{"compound": "Sr2IrIn2", "space_group": "C2/m, No. 12", "method": "r2SCAN", "mean Bader charge (Sr) [e]": 1.32, "mean Bader charge (Ir) [e]": -1.67, "mean Bader charge (In) [e]": -0.49}
{"compound": "La2SnF8", "space_group": "C2/m, No. 12", "method": "r2SCAN", "elastic constant (C11) [GPa]": 95.0, "elastic constant (C12) [GPa]": 65.5, "elastic constant (C13) [GPa]": 39.9, "elastic constant (C22) [GPa]": 181, "elastic constant (C23) [GPa]": 91.3, "elastic constant (C33) [GPa]": 122}